Simulation summary

1. Cs$_2$SiH$_6$ (Fm$\bar{3}$m, no. 225): MS2 direction-averaged hole mass m$_h$ (harmonic mean) 2.179 m₀
2. ordered Mg$_{0.25}$Zn$_{0.75}$Pt (I4/mmm, no. 139): PET-OMAD-S (machine-learned potential) bulk modulus B$_0$ 170 GPa